[DD-PBE0 on HSE06 geometries] 4H-carborundum, technetium at the silicon position (Tc(Si)), 4H polytype, charge +1, spin 1, on the quasi-cubic site of Si, about C3v symmetry, nucleus: Si with 4 C at 1.88 to 1.90 Å, 3.15 Å from the atom with the most spin, mean of 9 alike (remark: the isotropic part lacks core polarization): isotropic hyperfine constant a(²⁹Si) = -19.9 MHz, b(²⁹Si) (A∥ = a + 2b) = -2.04 MHz
[HSE06] elemental silicon, gold on a lattice site paired with a manganese interstitial defect (Au(Si)–Mnᵢ), charge +1, spin 3/2, about C3v symmetry, nucleus: Si with 3 Si at 2.35 to 2.37 Å, 1 Au at 2.50 Å and 1 Mn at 2.72 Å, 2.72 Å from the atom with the most spin, mean of 3 alike (remark: may be spin-contaminated; sensitive to the k-mesh; the isotropic part lacks core polarization): isotropic hyperfine constant a(²⁹Si) = 26.1 MHz, b(²⁹Si) (A∥ = a + 2b) = 8.52 MHz